Calculated properties

Crystal & Symmetry & Functional & 400–700 nm absorption cross section per volume of a sphere in water in the small-particle limit [μm²/μm³] & 700–1350 nm absorption cross section per volume of a sphere in water in the small-particle limit [μm²/μm³] \\
\hline
SrCa2Cu2Si2 & R-3m & r2SCAN meta-GGA & 20 & 5.3 \\